First-principles data

Calculations on tetragonal Zr₂N (P4₂/mnm, #136) with r2SCAN meta-GGA yield an E_form of -1.38 eV/atom.
Calculations on the (10-10) surface of Y3Si2 (R-3) with r2SCAN meta-GGA yield a vacuum work function of 3.31 eV.
With r2SCAN meta-GGA, we obtain for monoclinic Ag₂BiCu₄O₈ (P2/c, #13) a calculated Eg of 0.00 eV.
Calculations on orthorhombic aluminium fluoride (Cmmm, #65) with HSE06 hybrid DFT yield a calculated lowest direct bandgap of 10.61 eV. When AlF3 (R-3c) is measured, the band gap is 11.0 eV (approximate value).
With r2SCAN meta-GGA, we obtain for rhombohedral Ga₃O(NO₂)₃(NO₃)₄ (R3, #146) a volume per atom of 14.6 A^3/atom.
With DFT (PBEsol), we obtain for Ta13W6Tl (P4/nmm) a density of 17.46 g/cm³, a signed distance to the hull of all other phases (positive above) of 49 meV/atom and a total density of states (TDOS) at EF of 0.90 per eV per atom.
Calculations on rhombohedral CoCrCl₆ (R3, #146) with r2SCAN+U+rVV10 yield a net magnetization of 0.38 μ_B/atom.
Calculations on NiRh3O8 (Fmmm) with r2SCAN+U yield a bulk modulus K of 215 GPa.
With r2SCAN meta-GGA, we obtain for tetragonal ScSbO₄ (I4₁md, #109) a bulk modulus K of 192 GPa.
With DFT (PBEsol), we obtain for tetragonal Zr₃₀Ag₅In₁₂Ga (I422, #97) an E_form of -0.23 eV/atom.
With HSE06 hybrid DFT, we obtain for tetragonal SrCa₁₂Bi₄Se₂Br₁₀ (I4/mmm, #139) a calculated Eg of 2.15 eV.
Calculations on orthorhombic lanthanum cuprate with r2SCAN+U+rVV10 yield a bulk modulus K of 141 GPa. Experimentally, it has a bulk modulus of 114.5 GPa (polycrystal, 298 K, high-density powder samples).